First-principles data

crystal	case	method	remark	result
a-InGaZnO4	Ga atom (bonded to 5 O; 3.68 Å from the defect) at an O vacancy (charge 0; the missing O was bonded to 1 Ga and 3 Zn; nearest metals Ga at 1.5 Å, Zn at 1.5 Å, Zn at 2.6 Å, Zn at 2.7 Å and Ga at 3.6 Å)	HSE06 on r2SCAN geometries	such values missed their lab check; a learned potential made the glass	⁷¹Ga quadrupolar coupling constant C_Q 7.0 MHz
alpha-quartz silicon(IV) oxide	carbon-boron pair (C_O–B_Si), ground-state configuration in each charge state	HSE	the supercell may bias an open shell's anisotropy; not checked against measurements	∂E^f/∂ε_biax, (001) plane, tensile ε > 0, q = -1, EF = VBM -4 meV/%; strain sensitivity of the defect formation energy under [100] uniaxial tensile stress, signed minimum over orientations (q = -1, Fermi level at VBM) -20 meV/%; formation energy change per unit tensile strain under [100] uniaxial stress, highest value over orientations, q = -1, EF at the valence band maximum 17 meV/%